Computed values

Task: estimate the r2SCAN result for a Ga atom (bonded to 4 O; 3.61 Å from the defect) at interstitial H (charge -1; as H on metal; nearest metals In at 1.7 Å, Zn at 2.5 Å, Ga at 2.7 Å, Ga at 2.7 Å and Ga at 3.6 Å) in amorphous InGaZnO4 quenched at 3 K/ps (remark: not checked against measurements; a learned potential made the glass; usually not the lowest form at this charge; includes a lasting rearrangement of the glass; without the cell's charged background, about 0.2 eV higher per unit of positive charge; with the core hole its sign may differ).
Answer: initial-state Ga 1s binding energy relative to the average for gallium in the defect-free film -0.18 eV and defect-induced initial-state shift in the Ga 1s binding energy of the same atom -0.05 eV

Task: estimate the r2SCAN result for a Ga atom (bonded to 4 O; 3.27 Å from the defect) at interstitial H (charge -1; as a hydroxyl; nearest metals Ga at 2.3 Å, Ga at 2.5 Å, Ga at 2.6 Å, Ga at 2.9 Å and Ga at 3.2 Å) in non-crystalline Ga2O3 (remark: not checked against measurements; a learned potential made the glass; metals trap two of the electrons, and in HSE06 such forms are almost never as stable as charge +1; includes a lasting rearrangement of the glass; without the cell's charged background, about 0.2 eV higher per unit of positive charge; with the core hole its sign may differ).
Answer: initial-state Ga 1s binding energy relative to the average for gallium in the defect-free film 0.16 eV and defect-induced initial-state shift in the Ga 1s binding energy of the same atom 0.14 eV

Task: estimate the r2SCAN result for a Ga atom (bonded to 6 O; 3.97 Å from the defect) at interstitial H (charge -1; as H on metal; nearest metals In at 1.8 Å, Ga at 2.1 Å, Ga at 3.1 Å, Ga at 3.4 Å and Ga at 3.7 Å) in amorphous InGaO_x (In/Ga = 1/2) (remark: not checked against measurements; a learned potential made the glass; usually not the lowest form at this charge; without the cell's charged background, about 0.2 eV higher per unit of positive charge; with the core hole its sign may differ).
Answer: initial-state Ga 1s binding energy relative to the average for gallium in the defect-free film -0.79 eV and defect-induced initial-state shift in the Ga 1s binding energy of the same atom -0.21 eV

Q: What does r2SCAN give for a Ga atom (bonded to 5 O; to 4 O without the defect; 3.28 Å from the defect) at an O vacancy holding one H (charge +1; as H on metal; the missing O was bonded to 3 Ga; nearest metals Ga at 1.7 Å, Ga at 2.7 Å, Zn at 3.2 Å, Ga at 3.3 Å and Zn at 3.5 Å) in amorphous mixed oxide of indium, gallium and zinc in the atomic proportions 1:2:1 (remark: not checked against measurements; a learned potential made the glass; without the cell's charged background, about 0.2 eV higher per unit of positive charge; with the core hole its sign may differ)?
A: The initial-state Ga 1s binding energy relative to the average for gallium in the defect-free film is 0.38 eV and the defect-induced initial-state shift in the Ga 1s binding energy of the same atom is 0.14 eV.

Task: estimate the r2SCAN result for a Ga atom (bonded to 4 O; 2.57 Å from the defect) at interstitial H (charge +1; as a hydroxyl; nearest metals In at 2.4 Å, Ga at 2.5 Å, Ga at 2.6 Å, Ga at 2.8 Å and Ga at 3.0 Å) in amorphous In-Ga-Zn oxide (In:Ga:Zn = 1:4:1) (remark: not checked against measurements; a learned potential made the glass; without the cell's charged background, about 0.2 eV higher per unit of positive charge; with the core hole its sign may differ).
Answer: initial-state Ga 1s binding energy relative to the average for gallium in the defect-free film 0.06 eV and defect-induced initial-state shift in the Ga 1s binding energy of the same atom 0.10 eV

Task: estimate the r2SCAN result for a Ga atom (bonded to 4 O; 3.55 Å from the defect) at an O vacancy holding one H (charge +1; as H on metal; the missing O was bonded to 2 In and 1 Ga; nearest metals In at 2.1 Å, In at 2.1 Å, Ga at 2.8 Å, Zn at 3.7 Å and Ga at 3.9 Å) in amorphous In-Ga-Zn oxide (In:Ga:Zn = 2:1:1) (remark: not checked against measurements; a learned potential made the glass; includes a lasting rearrangement of the glass; without the cell's charged background, about 0.2 eV higher per unit of positive charge; with the core hole its sign may differ).
Answer: initial-state Ga 1s binding energy relative to the average for gallium in the defect-free film 0.01 eV and defect-induced initial-state shift in the Ga 1s binding energy of the same atom 0.12 eV

Q: What does r2SCAN give for a Ga atom (bonded to 4 O; 3.28 Å from the defect) at interstitial H (charge -1; as H on metal; nearest metals In at 1.7 Å, Ga at 2.5 Å, Ga at 2.6 Å, Ga at 3.3 Å and Ga at 3.3 Å) in amorphous mixed oxide of indium, gallium and zinc in the atomic proportions 2:2:1 (remark: not checked against measurements; a learned potential made the glass; the structure isn't a minimum in HSE06; usually not the lowest form at this charge; without the cell's charged background, about 0.2 eV higher per unit of positive charge; with the core hole its sign may differ)?
A: The initial-state Ga 1s binding energy relative to the average for gallium in the defect-free film is 0.41 eV and the defect-induced initial-state shift in the Ga 1s binding energy of the same atom is -0.05 eV.

Task: estimate the r2SCAN result for a Ga atom (bonded to 4 O and 1 H; to 4 O without the defect; 1.99 Å from the defect) at an O vacancy holding two H (charge 0; as two H on metals; the missing O was bonded to 3 Ga; nearest metals Ga at 2.0 Å, Ga at 2.0 Å, Ga at 2.5 Å, Ga at 3.2 Å and Ga at 3.6 Å) in amorphous InGaO_x (In/Ga = 1/5) (remark: not checked against measurements; a learned potential made the glass; with the core hole its sign may differ).
Answer: initial-state Ga 1s binding energy relative to the average for gallium in the defect-free film 0.29 eV and defect-induced initial-state shift in the Ga 1s binding energy of the same atom 0.04 eV